First-principles data

With DFT-r2SCAN, we obtain for InP (F-43m) with Mg on 3.7% of the In sites (7.3×10²⁰ cm⁻³) (periodic array of neutral dopants, at the undoped r2SCAN+rVV10 lattice, no spin-orbit coupling) (remark: not checked against measurements) a no. of itinerant holes per dopant atom of 1.
With TASK on r2SCAN geometries, we obtain for Zn-substituted GaAs (F-43m, Ga-site dopant fraction 6.25%, dopant concentration 1.4×10²¹ cm⁻³) (periodic charge-neutral doping, pristine r2SCAN lattice constants, SOC not included) (remark: not checked against measurements) a no. of itinerant holes per dopant atom of 1.
Calculations on heavily doped SiGe (F-43m) with 3.7% substitution of Ge by Al ([Al] = 8.7×10²⁰ cm⁻³) (non-SOC calculation, ordered alloy host at its undoped r2SCAN lattice constants, periodic neutral impurity array) with LAK on r2SCAN geometries (remark: not checked against measurements) yield a no. of itinerant holes per dopant atom of 1.
With TASK on r2SCAN geometries, we obtain for P63mc 4H-SiC with 2.08% In occupancy of the Si sublattice (1.0×10²¹ cm⁻³) (periodic neutral impurity centers of 3m symmetry, hexagonal site with a first shell of 4 C, pristine r2SCAN lattice vectors, non-SOC calculation) (remark: not checked against measurements; another form is close in energy, and other methods may prefer it; one dopant per cell can't show mixed charge states) a no. of itinerant holes per dopant atom of 1.
With r2SCAN on r2SCAN+rVV10 geometries, we obtain for 2H-WSe2 (P63/mmc) with 6.25% of the Se atoms replaced by As (2.0×10²¹ cm⁻³) (layered bulk, periodic dopants (q = 0), undoped r2SCAN+rVV10 cell, w/o SOC) (remark: not checked against measurements) a no. of itinerant holes per dopant atom of 1.
Calculations on P63mc 4H-SiC with 2.08% Ga occupancy of the Si sublattice (1.0×10²¹ cm⁻³) (periodic neutral impurity centers of 3m symmetry, hexagonal site with a first shell of 4 C, pristine r2SCAN lattice vectors, non-SOC calculation) with HSE06 on r2SCAN geometries (remark: not checked against measurements; another form is close in energy, and other methods may prefer it) yield a no. of itinerant holes per dopant atom of 1.
With DFT-r2SCAN, we obtain for GaAs (F-43m) with Zn on 1.56% of the Ga sites (3.4×10²⁰ cm⁻³) (periodic array of neutral dopants, at the undoped r2SCAN lattice, no spin-orbit coupling) (remark: not checked against measurements) a no. of itinerant holes per dopant atom of 1.
With TASK on r2SCAN geometries, we obtain for 1.5×10²¹ cm⁻³ Al-doped Si3Ge (P-4m2 host, Si-site dopant fraction 4.17%) (ordered alloy, periodic array of neutral dopants, site beside 2 Si and 2 Ge, at the undoped r2SCAN lattice, site symmetry mm2, no spin-orbit coupling) (remark: not checked against measurements; another form is close in energy, and other methods may prefer it) a no. of itinerant holes per dopant atom of 1.
With DFT-r2SCAN, we obtain for heavily doped InAs (F-43m) with 1.56% substitution of As by C ([C] = 2.8×10²⁰ cm⁻³) (ordered doping with neutral centers, lattice parameters constrained to undoped r2SCAN+rVV10 values, excluding spin-orbit coupling) (remark: not checked against measurements) a no. of itinerant holes per dopant atom of 1.
With TASK on r2SCAN+rVV10 geometries, we obtain for Nb-doped 2H-WSe2 (P63/mmc) with 3.12% of W sites substituted (5.0×10²⁰ cm⁻³) (layered bulk, periodic dopants (q = 0), undoped r2SCAN+rVV10 cell, w/o SOC) (remark: not checked against measurements) a no. of itinerant holes per dopant atom of 1.
With DFT-r2SCAN, we obtain for crystalline silicon (Fd-3m) with 7.7×10²⁰ cm⁻³ of gallium impurities occupying 1.56% of the lattice sites (periodic charge-neutral doping, pristine r2SCAN lattice constants, SOC not included) (remark: not checked against measurements) a no. of itinerant holes per dopant atom of 1.
Calculations on 2H-MoS2 (P63/mmc) with V on 2% of the Mo sites (3.7×10²⁰ cm⁻³) (bulk layered crystal, periodic array of neutral dopants, at the undoped r2SCAN+rVV10 lattice, no spin-orbit coupling) with TASK on r2SCAN+rVV10 geometries (remark: not checked against measurements) yield a no. of itinerant holes per dopant atom of 1.
With TASK on r2SCAN geometries, we obtain for crystalline silicon (Fd-3m) with 7.7×10²⁰ cm⁻³ of boron impurities occupying 1.56% of the lattice sites (periodic charge-neutral doping, pristine r2SCAN lattice constants, SOC not included) (remark: not checked against measurements) a no. of itinerant holes per dopant atom of 1.
Calculations on Si3Ge:In (P-4m2, [In] = 7.5×10²⁰ cm⁻³, 6.25% of Ge sites) (non-SOC calculation, ordered alloy host at its undoped r2SCAN lattice constants, periodic neutral impurity array) with DFT-r2SCAN (remark: not checked against measurements) yield a no. of itinerant holes per dopant atom of 1.
With LAK on r2SCAN geometries, we obtain for heavily doped GaAs (F-43m) with 1.56% substitution of As by Ge ([Ge] = 3.4×10²⁰ cm⁻³) (periodic charge-neutral doping, pristine r2SCAN lattice constants, SOC not included) (remark: not checked against measurements) a no. of itinerant holes per dopant atom of 1.
With DFT-r2SCAN, we obtain for Si-substituted InAs (F-43m, As-site dopant fraction 6.25%, dopant concentration 1.1×10²¹ cm⁻³) (ordered doping with neutral centers, lattice parameters constrained to undoped r2SCAN+rVV10 values, excluding spin-orbit coupling) (remark: not checked against measurements) a no. of itinerant holes per dopant atom of 1.
With HSE06 on r2SCAN geometries, we obtain for GaN (P63mc) with Zn on 2.08% of the Ga sites (9.2×10²⁰ cm⁻³) (periodic array of neutral dopants, at the undoped r2SCAN lattice, no spin-orbit coupling) (remark: not checked against measurements) a no. of itinerant holes per dopant atom of 1 and a theoretical band gap E_g of the undoped host of 3.197 eV.
With LAK on r2SCAN geometries, we obtain for InAs (F-43m) with Cd on 3.7% of the In sites (6.6×10²⁰ cm⁻³) (periodic array of neutral dopants, at the undoped r2SCAN+rVV10 lattice, no spin-orbit coupling) (remark: not checked against measurements) a no. of itinerant holes per dopant atom of 1.
With HSE06 on r2SCAN geometries, we obtain for 3C-SiC (F-43m) with B on 6.25% of the Si sites (3.0×10²¹ cm⁻³) (periodic array of neutral dopants, at the undoped r2SCAN lattice, no spin-orbit coupling) (remark: not checked against measurements) a no. of itinerant holes per dopant atom of 1 and a theoretical band gap E_g of the undoped host of 2.223 eV.
Calculations on InP (F-43m) with Be on 1.56% of the In sites (3.1×10²⁰ cm⁻³) (periodic array of neutral dopants, at the undoped r2SCAN+rVV10 lattice, no spin-orbit coupling) with DFT-r2SCAN (remark: not checked against measurements) yield a no. of itinerant holes per dopant atom of 1.
Calculations on 2H-MoSe2 (P63/mmc) with 6.25% of the Se atoms replaced by As (2.0×10²¹ cm⁻³) (layered bulk, periodic dopants (q = 0), undoped r2SCAN+rVV10 cell, w/o SOC) with TASK on r2SCAN+rVV10 geometries (remark: not checked against measurements) yield a no. of itinerant holes per dopant atom of 1.
Calculations on SiGe (F-43m) with Ga on 0.926% of the Si sites (2.2×10²⁰ cm⁻³) (ordered alloy, periodic array of neutral dopants, at the undoped r2SCAN lattice, no spin-orbit coupling) with LAK on r2SCAN geometries (remark: not checked against measurements) yield a no. of itinerant holes per dopant atom of 1.
Calculations on heavily doped InP (F-43m) with 1.56% substitution of P by C ([C] = 3.1×10²⁰ cm⁻³) (ordered doping with neutral centers, lattice parameters constrained to undoped r2SCAN+rVV10 values, excluding spin-orbit coupling) with LAK on r2SCAN geometries (remark: not checked against measurements) yield a no. of itinerant holes per dopant atom of 1.
With LAK on r2SCAN geometries, we obtain for heavily doped GaAs (F-43m) with 3.7% substitution of Ga by Cd ([Cd] = 8.1×10²⁰ cm⁻³) (periodic charge-neutral doping, pristine r2SCAN lattice constants, SOC not included) (remark: not checked against measurements) a no. of itinerant holes per dopant atom of 1.